Simulation summary

Within r²SCAN, Ca2MgO3 in Immm (remark: doubtful: two programs disagree under PBEsol) is found to have a lowest Γ-point phonon frequency excluding acoustic modes (imaginary reported as negative) of -32.28 cm^-1.
Al2GaInN4 in I-42m, #121 was studied in r²SCAN, where its V/N equals 11.8 Å³ per atom.